Computed values

polar orthorhombic Hf0.5Zr0.5O2 (No. 29) with 3.12% of the anions replaced by N and 1.56% of the O sites vacant to balance charge, uniform switching through the tetragonal structure, (111) film, ε_biax = -2%, one quasirandom Hf16Zr16O61N2 cell
functional: DFT (r2SCAN)
remark: the same calculation in r2SCAN+rVV10 missed its lab check; the tetragonal structure is distorted; real films switch at far lower fields
intrinsic coercive field from the path's steepest slope (forward): 9.4 MV/cm
intrinsic coercive field from the path's steepest slope (backward): 6.1 MV/cm

gas-phase reaction Nb(NH2)3Cl2 + NH3 → Nb(NH2)4Cl + HCl
functional: collision-limit rate theory on CCSD(T)//ωB97X-D3(BJ)
remark: the same calculation in ωB97M-V missed its lab check on rates; no saddle was found, and the real rate may be far lower; a second search found a slower path, over a saddle
log10 of an upper bound on the rate constant in cm³ molecule⁻¹ s⁻¹ (100 °C, high-pressure limit): -18.9
log10 of an upper bound on the rate constant in cm³ molecule⁻¹ s⁻¹ (200 °C, high-pressure limit): -16.9
log10 of an upper bound on the rate constant in cm³ molecule⁻¹ s⁻¹ (300 °C, high-pressure limit): -15.7
log10 of an upper bound on the rate constant in cm³ molecule⁻¹ s⁻¹ (400 °C, high-pressure limit): -14.7

bond-breaking step HCOOH* → COOH* + hydrogen adatom on iridium (111) with a preadsorbed CO density of 7.8 nm⁻², A = 1.03 nm²
functional: rev-vdW-DF2
remark: the layer rearranges into a higher form than its reference, and a lower one may exist; the saddle is mainly another motion than the bond's breaking
C-H distance in the transition state (breaking bond): 1.17 Å
magnitude of the transition state's imaginary frequency (rigid slab): 101 cm-1
net Bader charge on the adsorbate in the transition state: -0.31 e
zero-point correction to the forward barrier: -0.08 eV

bare (001) surface of C54-TiSi2, surface Si atom (bonded to Si and 4 Ti, and to Ga of the adsorbate; level with the adsorbate-free surface's top heavy atom) beside reacted GaCl3 (split into Ga (on Si) and 3 × Cl (on Ti)), θ = 0.64 nm⁻²
functional: r2SCAN ΔSCF on r2SCAN+rVV10 geometries
remark: its lab check passed, but had no case like this; the thin slab distorts; the surface is metastable, as it has a lower form; other products may be lower
core-level Si 2p3/2 binding energy (from the Fermi level, calibrated to one measured line): 99.08 eV
core-level Si 2p3/2 binding-energy shift (relative to the substrate's own line): 0.11 eV
initial-state part of the Si 2p3/2 shift (relative to the substrate's own line): 0.28 eV
final-state (screening) part of the Si 2p3/2 shift (relative to the substrate's own line): -0.17 eV

layered hexagonal AlN co-doped with 8.33 cat% Mg and 8.33 cat% Si, held flat, εxx = εyy = +3% referred to the wurtzite phase's (0001) plane, one SQS realization, Al40Mg4Si4N48
functional: DFT (LDA)
remark: not checked against measurements
lattice constant a: 3.187 Å
lattice constant c: 4.215 Å

clean (2×2)-reconstructed InN(000-1) with indium adatoms, reaction N2H4(g) → NH2* + NH2* (dissociative adsorption; NH2 goes to the In adatom and NH2 to the N rest atom) at an adatom and the nearest rest atom (bare In and bare N), surface supercell of 1.30 nm²
functional: RPBE//r2SCAN+rVV10
remark: r2SCAN+rVV10 missed its lab check on barriers
activation barrier (from the adsorbed state): 1.23 eV
transition-state energy (relative to the separated reactants): 0.49 eV
reverse barrier: 2.24 eV

wurtzite GaN, Fe-N pair (Fe_Ga–N_i), charge 0, Cs symmetry, local vibrational mode: the 2nd highest of 4, mainly a stretch of Fe-N
functional: DFT (r2SCAN)
isotope shift of the harmonic wavenumber (¹⁵N in place of ¹⁴N at the defect's N): -21.7 cm-1

zinc-blende GaAs in F-43m, Mn on Ga's site, charge -1, spin 5/2, about Td symmetry, nucleus: Ga with 4 As at 2.44 to 2.46 Å, 8.03 Å from the atom with the most spin, mean of 12 alike
functional: PBEsol on HSE06 geometries
net spin on the atom (in its Voronoi cell): 0.003 electrons

amorphous Ga2O3, O atom (bonded to 3 Ga; 3.03 Å from the defect) at interstitial H (charge -1; as a hydroxyl; nearest metals Ga at 2.4 Å, Ga at 2.4 Å, Ga at 2.9 Å, Ga at 3.3 Å and Ga at 3.4 Å)
functional: HSE06 on r2SCAN geometries
remark: such values missed their lab check; a learned potential made the glass; metals trap two of the electrons; includes a lasting rearrangement of the glass
quadrupole coupling C_Q of ¹⁷O: 6.29 MHz

bcc Nb Σ9 (114)[1-10] symmetric tilt grain boundary, O diffusion
functional: RPBE
remark: the same calculation in r2SCAN missed its lab check
energy of the substitutional O above the most stable state of O there: 0.40 eV
energy of the interstitial O above the most stable state of O there: 0.00 eV

CMo in No. 187, interstitial vanadium diffusion
functional: PBEsol on r2SCAN geometries
remark: not checked against measurements
migration barrier (within the (001) plane): 1.70 eV
upper bound on the migration barrier (in all three dimensions): 3.28 eV
solution energy at the highest saddle (against bulk V): 7.98 eV

gas-phase dissociative electron attachment e⁻ + HfCl3(OEt) → HfCl3 + OEt⁻
functional: CCSD(T)//ωB97X-D3(BJ)
remark: not checked against measurements
thermochemical threshold energy at 0 K: 3.81 eV

rutile GeO2 in No. 136, Mo-for-Ge substitution (MoGe), spin magnetic moments of 2 and 3 μB in charge states 0 and -1, respectively
functional: r2SCAN + one-dimensional multiphonon theory with HSE06 coupling
remark: one charge would lose its carrier to a band; other routes probably dominate; such values missed their lab check badly, and real capture can be far faster
direct multiphonon capture cross-section at 300 K (hole capture at charge -1): 4.4e-23 cm²

reaction RhCp(CO)2* → Rh(CO)2* + (Cp)* on Rh(211) precovered with 7.9 O per nm², A = 1.78 nm²
functional: r2SCAN+rVV10//rev-vdW-DF2
remark: the same calculation in rev-vdW-DF2 missed its lab check on clean surfaces' barriers; the layer rearranges into a higher form than its reference, and a lower one may exist; the slab's lower magnetic state isn't used
energy of the transition state relative to the gas-phase reactant: -2.17 eV

interstitial hydrogen near the interface of amorphous SiO2 on (010) β-Ga2O3, 0.0 Å into the β-Ga2O3 from interface 2, bonded to 1 O at charge +1, bonded to 1 Ga at charge -1, Fermi level at the VBM of β-Ga2O3, against H2 molecules
functional: DFT (r2SCAN)
remark: one site in one model; not checked against measurements
formation energy (charge +1): -4.06 eV
formation energy (charge -1): 2.70 eV

a-InGaZnO (In:Ga:Zn = 1:4:1), Ga atom (bonded to 5 O; 3.73 Å from the defect) at an O vacancy holding one H (charge -1; as H on metal; the missing O was bonded to 1 In, 1 Ga and 1 Zn; nearest metals Ga at 1.7 Å, In at 2.0 Å, Zn at 2.2 Å, Ga at 3.2 Å and Ga at 3.7 Å)
functional: LAK on r2SCAN geometries
remark: such values missed their lab check; a learned potential made the glass; metals trap two of the electrons, and in HSE06 such forms are almost never as stable as charge +1
quadrupole coupling C_Q of ⁷¹Ga: 21.9 MHz

aqueous conversion of [Mn(C2H8N2)(OH)(H2O)2]⁺ (distorted trigonal bipyramidal, sextet, ligand bound by 2 amine N) to [Mn(C2H8N2)(OH)(H2O)4]⁺ (octahedral, sextet, ligand bound by 1 amine N), balanced by liquid water; ligand, in any protonation state: ethylenediamine
functional: LC-ωPBE-D3(BJ)/SMD//B3LYP-D4 with no outer waters
remark: not checked against measurements
standard Gibbs energy change at 25 °C: 34.4 kJ/mol

orthorhombic Hf0.5Zr0.5O2(100)/amorphous SiO2 stack, Zr atom (bonded to 6 O at 1.99 to 2.61 Å and 1 Cl at 3.13 Å; bonded to the added Cl; 1.5 Å into the orthorhombic Hf0.5Zr0.5O2 from the interface) at an O vacancy with added Cl (charge +3; 0.5 Å into the amorphous SiO2 from the interface) in a stack
functional: r2SCAN ΔSCF on HSE06 geometries
remark: atoms' shifts narrowly missed their lab check; one small model of the interface; the alloy is an ordered stand-in
core-level Zr 3d binding-energy shift (relative to the mean line inside the orthorhombic Hf0.5Zr0.5O2 without the defect): 0.97 eV

amorphous Ga-Zn oxide (Ga:Zn = 5:1), O atom (bonded to 2 Ga and 1 Zn; 3.45 Å from the defect) at interstitial H (charge +1; as a hydroxyl; nearest metals Ga at 2.4 Å, Ga at 2.4 Å, Ga at 2.5 Å, Ga at 2.9 Å and Zn at 3.1 Å)
functional: HSE06 on r2SCAN geometries
remark: such values missed their lab check; a learned potential made the glass
quadrupole coupling C_Q of ¹⁷O: 5.46 MHz

a-InZnO (In:Zn = 1:2), O atom (bonded to 1 In and 3 Zn at 2.01 to 2.17 Å), non-defective cell, melt-quench realization 6
functional: r2SCAN with semicore states
remark: such values missed their lab check; a learned potential made the glass
quadrupole coupling C_Q of ¹⁷O: -1.03 MHz

hydroxylated bixbyite Y2O3(111) at a bridging-OH density of 3.1 nm⁻², reaction OH* + MeOH → OMe* + H2O (surface group's replacement), simulation cell of area 1.94 nm²
functional: r2SCAN+rVV10
remark: the product isn't quite the equation's
length of the new Y-O bond in the product: 2.42 Å

Si(110), with one H on each top Si atom, etch step H2O2(g) → H2O (near the surface, with no covalent bond to it) + O (on the site's own Si and its neighbour Si), with the surface's Si-Si parted (the first reaction of H2O2 near the Si-Si back bond of (*Si)(*SiH)SiF2; once the site has reacted with 1 HF), 1.25 nm² cell
functional: transition-state theory on r2SCAN+rVV10
remark: this method missed its lab check on barriers; another bond may react more easily
log10 of the rate of crossing the barrier in s⁻¹ (from the gas at 1 Torr, per free site, 25 °C): 2.5
log10 of the rate of crossing the barrier in s⁻¹ (from the gas at 1 Torr, per free site, 250 °C): 2.2
log10 of the rate of crossing the barrier in s⁻¹ (from the gas at 1 Torr, per free site, 600 °C): 2.2
log10 of the rate constant of crossing the barrier in s⁻¹ (from the adsorbed state, 25 °C): 7.5
log10 of the rate constant of crossing the barrier in s⁻¹ (from the adsorbed state, 250 °C): 9.2
log10 of the rate constant of crossing the barrier in s⁻¹ (from the adsorbed state, 600 °C): 10.1

bare Al(111), band of the Al-Si stretch of Si bonded to Al and three C (mixed with the motion of the slab's own bonds; one mode per cell) at the reacting site after the step SiMe3(NMe2) → SiMe3* + NMe2*, 1.1 nm² cell
functional: rev-vdW-DF2
remark: such values missed their lab check in r2SCAN+rVV10; the product may have lower forms
harmonic wavenumber: 319 cm-1

a Si dangling bond (backed by three Si) with B in place of the Si near the interface of Al2O3 on Si(001), 0.9 Å into the Si from interface 1, the upper (001) face of Si against Al2O3
functional: HISS
remark: one site in one model; one charge is only metastable; the same calculation in HSE06 missed its lab check
transition level above valence band of Si (-1/-2): 1.90 eV